First-principles data

Within r2SCAN, Sc4InYN6 (space group C2/m) is found to have a ΔE_f of -1.74 eV per atom.
La2Pb2S3OCl2 (space group Pm) was studied in LDA (remark: doubtful: it includes the strain energy of another functional's geometry), where its ΔE_f equals -1.83 eV per atom.
B4AsBi3 (space group I-42m) was studied in PET-OMAD-S (machine-learned potential), where its ΔE_f equals 0.64 eV per atom.
Hf2TiAlC4 (space group Pmmm) was studied in HSE06, where its ΔE_f equals -0.50 eV per atom.
MgSiP2 (space group Cm) was studied in PET-MAD-S 1.6 (machine-learned potential), where its ΔE_f equals -0.46 eV per atom.
Nb2TiMo3 (space group Cmm2) was studied in HSE06 (remark: doubtful: it includes the strain energy of another functional's geometry), where its ΔE_f equals -0.01 eV per atom.
Within r2SCAN, CaMgSe2 (space group R-3m) is found to have a ΔE_f of -1.87 eV per atom.
Within LDA, BeZn3Se4 (space group P-43m) (remark: doubtful: it includes the strain energy of another functional's geometry) is found to have a ΔE_f of -0.68 eV per atom.
Na2TlSbSe4 (space group I-42m) was studied in r²SCAN-L, where its ΔE_f equals -0.69 eV per atom.
YMn2SiP (space group I4mm) was studied in r²SCAN+rVV10, where its ΔE_f equals -0.88 eV per atom.
Within PBEsol, Mg3Pb4S7 (space group R-3m) is found to have a ΔE_f of -0.90 eV per atom.
Within r²SCAN+rVV10, Mn3Pb (space group P6_3/mmc) is found to have a ΔE_f of 0.11 eV per atom.